First-principles data

[r²SCAN] amorphous Ga2O3, O atom (bonded to 3 Ga; 2.86 Å from the defect) at interstitial H (charge -1; as a hydroxyl; nearest metals Ga at 2.4 Å, Ga at 2.6 Å, Ga at 3.0 Å, Ga at 3.4 Å and Ga at 3.4 Å) (remark: not checked against measurements; a learned potential made the glass; metals trap two of the electrons; includes a lasting rearrangement of the glass; without the cell's charged background, about 0.2 eV higher per unit of positive charge; with the core hole its sign may differ): initial-state chemical shift of the O 1s binding energy from its mean in the defect-free film = 0.21 eV, O 1s binding energy shift without final-state effects, relative to the same atom in the absence of the defect = -0.22 eV
[r²SCAN] amorphous multicomponent oxide with In, Ga and Zn cations in a mole ratio of 3:2:1, O atom (bonded to 1 In and 2 Ga; 3.02 Å from the defect) at an O vacancy (charge 0; the missing O was bonded to 1 In and 2 Ga; nearest metals In at 1.7 Å, Ga at 1.8 Å, Ga at 2.6 Å, Ga at 3.1 Å and In at 3.8 Å) (remark: not checked against measurements; a learned potential made the glass; with the core hole its sign may differ): initial-state chemical shift of the O 1s binding energy from its mean in the defect-free film = -0.08 eV, O 1s binding energy shift without final-state effects, relative to the same atom in the absence of the defect = -0.06 eV
[r²SCAN] a-InGaZnO4 model prepared by cooling at 3 K/ps, O atom (bonded to 1 In, 1 Ga and 1 Zn; 2.86 Å from the defect) at interstitial H (charge -1; as H on metal; nearest metals In at 1.8 Å, Zn at 2.5 Å, Ga at 2.9 Å, In at 3.1 Å and Ga at 3.1 Å) (remark: not checked against measurements; a learned potential made the glass; usually not the lowest form at this charge; includes a lasting rearrangement of the glass; without the cell's charged background, about 0.2 eV higher per unit of positive charge; with the core hole its sign may differ): initial-state chemical shift of the O 1s binding energy from its mean in the defect-free film = -0.31 eV, O 1s binding energy shift without final-state effects, relative to the same atom in the absence of the defect = -0.58 eV
[r²SCAN] amorphous Ga-Zn-O with Ga:Zn = 1:1, O atom (bonded to 1 Ga and 3 Zn; to 2 Ga and 2 Zn without the defect; 4.00 Å from the defect) at an O vacancy with one H 3.9 Å away (charge -1; as H on metal; the missing O was bonded to 3 Ga; the metals nearest to the vacant site are Ga at 1.3 Å, Ga at 1.5 Å, Zn at 1.8 Å, Zn at 3.2 Å and Zn at 3.3 Å) (remark: not checked against measurements; a learned potential made the glass; metals trap two of the electrons; without the cell's charged background, about 0.2 eV higher per unit of positive charge; with the core hole its sign may differ): initial-state chemical shift of the O 1s binding energy from its mean in the defect-free film = -0.30 eV, O 1s binding energy shift without final-state effects, relative to the same atom in the absence of the defect = -0.46 eV